Computed values

Calculations on Ag₄Al₃ (#71) (-1% biaxial strain in the (001) plane) with DFT (LDA) yield a density of states within about 0.2 eV of the Fermi level of 0.257 states/eV per atom.
With HLE17, we obtain for InGa3As2Bi2 (Amm2) a density of states within about 0.2 eV of the Fermi level of 0.043 states/eV per atom.
With MS1, we obtain for LaPtSi (#109) a density of states within about 0.2 eV of the Fermi level of 0.647 states/eV per atom.
With mBEEF, we obtain for V₂MoRe (#216) (on the lattice of V2MoCr) a density of states within about 0.2 eV of the Fermi level of 0.454 states/eV per atom and a mean Fermi velocity of 6.311 10⁵ m/s.
Calculations on PdPtAgGa (#139) (+2% biaxial strain in the (001) plane, other dimensions held) with DFT (PBEsol) yield a density of states within about 0.2 eV of the Fermi level of 0.291 states/eV per atom, an energy relative to the unstrained cell of 13.09 meV/atom and a mean in-plane stress, positive in tension of 6.591 GPa.
Calculations on Y₂Ni₂Te (#187) (+1% biaxial strain in the (0001) plane) with DFT (PBEsol) yield a density of states within about 0.2 eV of the Fermi level of 1.204 states/eV per atom, an energy relative to the unstrained cell of 1.493 meV/atom and a mean in-plane stress, positive in tension of 1.250 GPa.
With DFT (r2SCAN), we obtain for Ta₂RuN (#187) a density of states within about 0.2 eV of the Fermi level of 0.859 states/eV per atom, a mean Fermi velocity of 2.917 10⁵ m/s, a Drude plasma energy (mean over directions) of 4.547 eV, a Drude plasma energy (in the basal plane) of 5.270 eV, a Drude plasma energy (along c) of 2.546 eV and a resistivity times mean free path, ρλ (mean over directions) of 9.286 10⁻¹⁶ Ω m².
Calculations on B11 TiAu (#129) with TPSS yield a density of states within about 0.2 eV of the Fermi level of 0.528 states/eV per atom and a mean Fermi velocity of 4.087 10⁵ m/s.
When Mn3Si (D0_3, Fm-3m) is measured, the ordered moment is 1.72 μB (for Mn, 4.2 K, C site). With DFT (LDA), we obtain for Mn3Si (Pm-3n) a density of states within about 0.2 eV of the Fermi level of 1.536 states/eV per atom, a spin polarisation near the Fermi level of 19.82 % and a largest spin moment on one atom of 0.342 μB.
With DFT (r2SCAN), we obtain for B2 VRu (Pm-3m) a density of states within about 0.2 eV of the Fermi level of 1.526 states/eV per atom and a mean Fermi velocity of 3.161 10⁵ m/s.
With DFT (r2SCAN), we obtain for VRu₃B (#221) a density of states within about 0.2 eV of the Fermi level of 0.485 states/eV per atom, a Drude plasma energy (mean over directions) of 3.996 eV and a resistivity times mean free path, ρλ (mean over directions) of 13.44 10⁻¹⁶ Ω m².
Calculations on NbSiSb (#129) with PBEsol+SOC yield a density of states within about 0.2 eV of the Fermi level of 0.187 states/eV per atom.
With LDA (VWN), we obtain for Hf₄InB₂P (#187) a density of states within about 0.2 eV of the Fermi level of 0.526 states/eV per atom.
With LAK, we obtain for BaAuInGa₂ (#44) (on the lattice of BaZnInGa2) a density of states within about 0.2 eV of the Fermi level of 0.364 states/eV per atom.
With DFT (PBEsol), we obtain for Ta₂AlC MAX phase (#194) (-3% biaxial strain in the (11-20) plane) a density of states within about 0.2 eV of the Fermi level of 0.301 states/eV per atom, an energy relative to the unstrained cell of 31.75 meV/atom and a mean in-plane stress, positive in tension of -12.41 GPa.
Calculations on CeFeGe₃ (#107) (+2% uniaxial strain along [001], other dimensions held) with DFT (PBEsol) (remark: doubtful: the average over energy may be far from the value at the Fermi level itself, and can even change the other way) yield a density of states within about 0.2 eV of the Fermi level of 1.141 states/eV per atom.